Calculated properties

DFT-HSE06 predicts that diffusion of the pair of substitutional As and a vacancy on Si sites along the Σ7 (321)[-111] symmetric tilt grain boundary in diamond-cubic Si (charge 0) (remark: not checked against measurements) has a segregation energy relative to the same defect in bulk Si (negative = favorable) of -2.52 eV.